formula, system, theory, remark, result
oxygen vacancy in amorphous InGaZnO4 (cooling rate 3 K/ps), "simulation cell of 168 atoms, sample ID 6", r2SCAN + transition-state theory, a learned potential made the glass; not checked against measurements, "common logarithm of the defect's effective diffusion coefficient in cm² s⁻¹, 100 °C, EF = EC, trapping at charge 0 included -19.4; common logarithm of the defect's effective diffusion coefficient in cm² s⁻¹, 200 °C, EF = EC, trapping at charge 0 included -15.6; common logarithm of the defect's effective diffusion coefficient in cm² s⁻¹, 300 °C, EF = EC, trapping at charge 0 included -13.1; common logarithm of the defect's effective diffusion coefficient in cm² s⁻¹, 400 °C, EF = EC, trapping at charge 0 included -11.4"
"V_O defect in amorphous In-Ga-Zn oxide, In/Ga/Zn = 1/4/1", mean value over samples, HISS + transition-state theory with r2SCAN prefactors, a learned potential made the glass; not checked against measurements, "log10 of the defect diffusivity in cm²/s, charge +2, 100 °C -25.4; log10 of the defect diffusivity in cm²/s, charge +2, 200 °C -20.4; log10 of the defect diffusivity in cm²/s, charge +2, 300 °C -17.1; log10 of the defect diffusivity in cm²/s, charge +2, 400 °C -14.8"
"V_O defect in amorphous In-Ga-Zn oxide, In/Ga/Zn = 2/3/1", "simulation cell of 174 atoms, sample ID 5", HSE06 + transition-state theory with r2SCAN prefactors, a learned potential made the glass; not checked against measurements, "log10 of the defect diffusivity in cm²/s, charge +2, 100 °C -20.9; log10 of the defect diffusivity in cm²/s, charge +2, 200 °C -16.9; log10 of the defect diffusivity in cm²/s, charge +2, 300 °C -14.3; log10 of the defect diffusivity in cm²/s, charge +2, 400 °C -12.5"
a-In-Ga-O (In:Ga = 1:5) containing an H_i defect, mean value over samples, r2SCAN + transition-state theory, "a learned potential made the glass; the activation energy is too high, to judge by measurements", "common logarithm of the defect's effective diffusion coefficient in cm² s⁻¹, 100 °C, EF = EC, trapping at charge -1 included -19.5; common logarithm of the defect's effective diffusion coefficient in cm² s⁻¹, 200 °C, EF = EC, trapping at charge -1 included -15.7; common logarithm of the defect's effective diffusion coefficient in cm² s⁻¹, 300 °C, EF = EC, trapping at charge -1 included -13.2; common logarithm of the defect's effective diffusion coefficient in cm² s⁻¹, 400 °C, EF = EC, trapping at charge -1 included -11.5"
interstitial H in amorphous Ga-Zn oxide (Ga:Zn = 1:1), mean over samples, HSE06 (relaxed in HSE06) + transition-state theory with r2SCAN prefactors, "a learned potential made the glass; the activation energy is too high, to judge by measurements", "common logarithm of the defect's effective diffusion coefficient in cm² s⁻¹, 100 °C, EF = EC, trapping at charge -1 included -17.5; common logarithm of the defect's effective diffusion coefficient in cm² s⁻¹, 200 °C, EF = EC, trapping at charge -1 included -14.1; common logarithm of the defect's effective diffusion coefficient in cm² s⁻¹, 300 °C, EF = EC, trapping at charge -1 included -11.9; common logarithm of the defect's effective diffusion coefficient in cm² s⁻¹, 400 °C, EF = EC, trapping at charge -1 included -10.3"
"V_O defect in amorphous In-Ga-Zn oxide, In/Ga/Zn = 4/1/1", "simulation cell of 174 atoms, sample ID 7", HSE06 (relaxed in HSE06) + transition-state theory with r2SCAN prefactors, a learned potential made the glass; not checked against measurements; the highest saddle's energy is only estimated, "log10 of the defect diffusivity in cm²/s, charge +2, 100 °C -21.0; log10 of the defect diffusivity in cm²/s, charge +2, 200 °C -17.0; log10 of the defect diffusivity in cm²/s, charge +2, 300 °C -14.4; log10 of the defect diffusivity in cm²/s, charge +2, 400 °C -12.6"
"V_O defect in amorphous In-Ga-Zn oxide, In/Ga/Zn = 3/1/1", "simulation cell of 168 atoms, sample ID 4", r2SCAN + transition-state theory, a learned potential made the glass; not checked against measurements; the highest saddle's energy is only estimated, "log10 of the defect diffusivity in cm²/s, charge +2, 100 °C -19.6; log10 of the defect diffusivity in cm²/s, charge +2, 200 °C -16.1; log10 of the defect diffusivity in cm²/s, charge +2, 300 °C -13.7; log10 of the defect diffusivity in cm²/s, charge +2, 400 °C -12.1"
interstitial H in amorphous Ga-Zn oxide (Ga:Zn = 2:1), 168-atom sample no. 7, HSE06 + transition-state theory with r2SCAN prefactors, "a learned potential made the glass; the activation energy is too high, to judge by measurements", "common logarithm of the defect's effective diffusion coefficient in cm² s⁻¹, 100 °C, EF = EC, trapping at charge -1 included -17.1; common logarithm of the defect's effective diffusion coefficient in cm² s⁻¹, 200 °C, EF = EC, trapping at charge -1 included -13.9; common logarithm of the defect's effective diffusion coefficient in cm² s⁻¹, 300 °C, EF = EC, trapping at charge -1 included -11.8; common logarithm of the defect's effective diffusion coefficient in cm² s⁻¹, 400 °C, EF = EC, trapping at charge -1 included -10.3"
H interstitial defect in amorphous Ga2O3, "simulation cell of 180 atoms, sample ID 8", DD-PBE0 + transition-state theory with r2SCAN prefactors, "a learned potential made the glass; the activation energy is too high, to judge by measurements", "log10 of the defect diffusivity in cm²/s, charge +1, 100 °C -19.1; log10 of the defect diffusivity in cm²/s, charge +1, 200 °C -15.5; log10 of the defect diffusivity in cm²/s, charge +1, 300 °C -13.1; log10 of the defect diffusivity in cm²/s, charge +1, 400 °C -11.4"
V_O in amorphous Ga-Zn-O (Ga:Zn = 5:1 at. ratio), "simulation cell of 174 atoms, sample ID 7", HISS + transition-state theory with r2SCAN prefactors, a learned potential made the glass; not checked against measurements; the highest saddle's energy is only estimated, "log10 of the defect diffusivity in cm²/s, charge +2, 100 °C -20.6; log10 of the defect diffusivity in cm²/s, charge +2, 200 °C -16.7; log10 of the defect diffusivity in cm²/s, charge +2, 300 °C -14.2; log10 of the defect diffusivity in cm²/s, charge +2, 400 °C -12.5"
"V_O defect in amorphous In-Ga-Zn oxide, In/Ga/Zn = 3/2/1", "simulation cell of 174 atoms, sample ID 8", HSE06 (relaxed in HSE06) + transition-state theory with r2SCAN prefactors, a learned potential made the glass; not checked against measurements, "log10 of the defect diffusivity in cm²/s, charge +2, 100 °C -20.6; log10 of the defect diffusivity in cm²/s, charge +2, 200 °C -16.7; log10 of the defect diffusivity in cm²/s, charge +2, 300 °C -14.0; log10 of the defect diffusivity in cm²/s, charge +2, 400 °C -12.2"
interstitial H in amorphous In-Ga-Zn oxide (In:Ga:Zn = 1:3:6), 154-atom sample no. 3, DD-PBE0 + transition-state theory with r2SCAN prefactors, "a learned potential made the glass; the activation energy is too high, to judge by measurements", "log10 of the defect diffusivity in cm²/s, charge +1, 100 °C -17.8; log10 of the defect diffusivity in cm²/s, charge +1, 200 °C -14.5; log10 of the defect diffusivity in cm²/s, charge +1, 300 °C -12.3; log10 of the defect diffusivity in cm²/s, charge +1, 400 °C -10.7"
"V_O defect in amorphous In-Ga-Zn oxide, In/Ga/Zn = 5/1/6", "simulation cell of 162 atoms, sample ID 4", r2SCAN + transition-state theory, a learned potential made the glass; not checked against measurements, "log10 of the defect diffusivity in cm²/s, charge +2, 100 °C -19.0; log10 of the defect diffusivity in cm²/s, charge +2, 200 °C -15.2; log10 of the defect diffusivity in cm²/s, charge +2, 300 °C -12.7; log10 of the defect diffusivity in cm²/s, charge +2, 400 °C -10.9"